Computed values

Q: What does DFT-r2SCAN give for Sc$_2$MgCu$_2$Au$_2$Al (P-4m2)?
A: The Sc 3d partial density of states at the Fermi level per eV per Sc atom is 0.99, the Cu 3d partial density of states at the Fermi level per eV per Cu atom is 0.13, the Au 5d partial density of states at the Fermi level per eV per Au atom is 0.091 and the Al 3p partial density of states at the Fermi level per eV per Al atom is 0.48.

Task: estimate the r2SCAN+rVV10 result for VSiTe (P4/nmm).
Answer: V 3d partial density of states at the Fermi level per eV per V atom 1.52, Si 3p partial density of states at the Fermi level per eV per Si atom 0.11, Te 5s partial density of states at the Fermi level per eV per Te atom 0.010 and Te 5p partial density of states at the Fermi level per eV per Te atom 0.17

Task: estimate the DFT-r2SCAN result for SrIn$_4$Ga$_2$ (Cmmm).
Answer: Sr 4d partial density of states at the Fermi level per eV per Sr atom 0.39, In 5s partial density of states at the Fermi level per eV per In atom 0.17, In 5p partial density of states at the Fermi level per eV per In atom 0.27, Ga 4s partial density of states at the Fermi level per eV per Ga atom 0.069 and Ga 4p partial density of states at the Fermi level per eV per Ga atom 0.41

Q: What does DFT-r2SCAN give for Co$_6$IrPt (P-6m2)?
A: The Co 3d partial density of states at the Fermi level per eV per Co atom is 0.79, the Ir 5d partial density of states at the Fermi level per eV per Ir atom is 0.55 and the Pt 5d partial density of states at the Fermi level per eV per Pt atom is 0.27.

Q: What does r2SCAN+rVV10 give for YbCa2SrSb2O (I4mm)?
A: The Sr 4d partial density of states at the Fermi level per eV per Sr atom is 0.002, the Ca 3d partial density of states at the Fermi level per eV per Ca atom is 0.002, the Yb 5d partial density of states at the Fermi level per eV per Yb atom is 0.002, the Yb 4f partial density of states at the Fermi level per eV per Yb atom is 0.69, the Sb 5s partial density of states at the Fermi level per eV per Sb atom is 0.00 and the Sb 5p partial density of states at the Fermi level per eV per Sb atom is 0.001.

Q: What does DFT-r2SCAN give for NbNiPt14 (P4/mmm)?
A: The Nb 4d partial density of states at the Fermi level per eV per Nb atom is 0.43, the Ni 3d partial density of states at the Fermi level per eV per Ni atom is 1.10 and the Pt 5d partial density of states at the Fermi level per eV per Pt atom is 1.09.

Task: estimate the DFT-r2SCAN result for Sc4Rh3Pd (R-3m).
Answer: Sc 3d partial density of states at the Fermi level per eV per Sc atom 0.44, Rh 4d partial density of states at the Fermi level per eV per Rh atom 0.41 and Pd 4d partial density of states at the Fermi level per eV per Pd atom 0.38

Q: What does DFT-r2SCAN give for HoAg2In (Fm-3m)?
A: The Ho 5d partial density of states at the Fermi level per eV per Ho atom is 0.72, the Ag 4d partial density of states at the Fermi level per eV per Ag atom is 0.046, the In 5s partial density of states at the Fermi level per eV per In atom is 0.019 and the In 5p partial density of states at the Fermi level per eV per In atom is 0.32.

Task: estimate the DFT-r2SCAN result for Sr$_2$Ag$_3$Ga$_5$ (Ibam).
Answer: Sr 4d partial density of states at the Fermi level per eV per Sr atom 0.43, Ag 4d partial density of states at the Fermi level per eV per Ag atom 0.066, Ga 4s partial density of states at the Fermi level per eV per Ga atom 0.043 and Ga 4p partial density of states at the Fermi level per eV per Ga atom 0.44

Task: estimate the DFT-r2SCAN result for La$_9$In$_2$Al (P4/mmm).
Answer: La 5d partial density of states at the Fermi level per eV per La atom 1.27, La 4f partial density of states at the Fermi level per eV per La atom 0.13, In 5s partial density of states at the Fermi level per eV per In atom 0.009, In 5p partial density of states at the Fermi level per eV per In atom 0.65 and Al 3p partial density of states at the Fermi level per eV per Al atom 0.68

Q: What does DFT-r2SCAN give for BaPt2Sn (Pmmn)?
A: The Ba 5d partial density of states at the Fermi level per eV per Ba atom is 0.40, the Pt 5d partial density of states at the Fermi level per eV per Pt atom is 0.22, the Sn 5s partial density of states at the Fermi level per eV per Sn atom is 0.051 and the Sn 5p partial density of states at the Fermi level per eV per Sn atom is 0.34.

Q: What does DFT-r2SCAN give for Zr$_2$Zn$_2$Al (P4/mbm)?
A: The Zr 4d partial density of states at the Fermi level per eV per Zr atom is 1.03, the Zn 3d partial density of states at the Fermi level per eV per Zn atom is 0.019 and the Al 3p partial density of states at the Fermi level per eV per Al atom is 0.20.